DFT results

* MgO [No. 225], O vacancy, charge 0, atom: Mg with 5 O at 2.09 to 2.11 Å, 2.1 Å from the defect: PBEsol ΔSCF on r²SCAN geometries (remark: such values missed their lab check, which had only other elements; the frozen core may make Mg's shifts 10 to 20% too large) Mg 2p core-electron binding energy shift (ΔCEBE) relative to the pristine lattice -0.31 eV